Computed values

an extra Na atom in densified amorphous SiO2, charge +1, mean over cells; r²SCAN (remark: the glass is a bond-switching model); Bader charge on the sodium (Na) atom at the migration transition state: 0.90 e; total spin magnetic moment at the top of the migration barrier: 0 μB; nearest-neighbor distance of Na at the transition state of migration: 2.12 Å; E_strain of the glass (transition state of migration): 0.68 eV